With LDA, we obtain for O-deficient Si-doped monoclinic HfO2 (P21/c), 6.25% of cations replaced by Si and 1.56% of O sites vacant without charge compensation (0 GPa, Hf30Si2O63 quasirandom supercell, single configuration) (remark: not checked against measurements) a total energy relative to the ferroelectric orthorhombic phase (Pca21) of -46.6 meV per formula unit.
Calculations on vacant O site near the boundary between non-crystalline SiO2 and non-crystalline InGaZnO4 (d = 0.1 Å from interface 2 into a-SiO2, first shell 2 In / 1 Si) with TASK (remark: one site in one model; a metastable level in HSE06; the same calculation in HSE06 missed its lab check) yield a (+1/0) charge transition level above the VBM of amorphous InGaZnO4 of 0.21 eV.
With r2SCAN+rVV10, we obtain for the reaction EtI → I* + C2H5* (EtI = iodoethane) on OH-terminated amorphous HfO2 (6.7 OH nm⁻²) (1.19 nm² supercell) (remark: one patch of a glass that a learned potential made) a Bader atomic charge of the Hf atom taking part in the reaction, at the transition state of 2.67 e, a Bader atomic charge of the O atom taking part in the reaction, at the transition state of -1.22 e, a Bader atomic charge of the C atom taking part in the reaction, at the transition state of 0.09 e and a Bader atomic charge of the I atom taking part in the reaction, at the transition state of -0.53 e.
Calculations on NH-covered Al-terminated Al3Ti(110) (surface cell area 1.4 nm²) with rev-vdW-DF2 (remark: not checked against measurements) yield a ΔEf per adsorbate at 0.7 nm^-2 vs. NH3(g) and H2(g), mean of -1.08 eV, a ΔEf per adsorbate at 2.1 nm^-2 vs. NH3(g) and H2(g), mean of -1.11 eV, a ΔEf per adsorbate at 4.3 nm^-2 vs. NH3(g) and H2(g), mean of -1.00 eV and a ΔEf per adsorbate at 12.9 nm^-2 vs. NH3(g) and H2(g), mean of -0.83 eV.
Calculations on one N atom replacing one O atom in a-InGaZnO4 (original local environment of the O site: 1 Ga at 1.90 Å, 1 Zn at 2.13 Å, 2 In at 2.18 and 2.25 Å) with HISS (remark: a learned potential made the glass; not checked against measurements, and a related check on crystals missed; a single hole may be bound too weakly; one site in one model) yield a donor ionization energy (+1/0) of 1.57 eV, a (0/-1) defect level below the bottom of the conduction band of 1.33 eV, a (+1/0) defect level above the top of the valence band of 1.92 eV and an acceptor ionization energy (0/-1) of 2.17 eV.
Calculations on an isolated Si⁰–Ag⁰ atom pair (lowest electronic state found, head-on collision, vs. center-of-mass energy) with scalar-relativistic PBE0 (remark: not checked against measurements) yield an apsis of the collision at 1000 eV of 0.535 Å and an apsis of the collision at 3000 eV of 0.3638 Å.
Calculations on the gas-phase dissociative electron attachment e⁻ + nBuSH → CH2CH2SH + C2H5⁻ (parent molecule: 1-butanethiol) with r2SCAN-D4//ωB97X-D3(BJ) (remark: not checked against measurements) yield a 0 K thermochemical threshold energy of 3.70 eV.
With HSE06-D3(BJ)//r2SCAN+rVV10, we obtain for the reaction In (second layer) + Si (top layer) → In (top layer) + Si (second layer) (direct exchange between the top two layers; the two bonded atoms swap places directly, with no adatom or vacancy to help) on clean Si(001) 2×1 (2.36 nm² surface cell) (remark: not checked against measurements; the surface rearranged as it relaxed) an energy barrier of 1.15 eV and a barrier for the reverse reaction of 1.85 eV.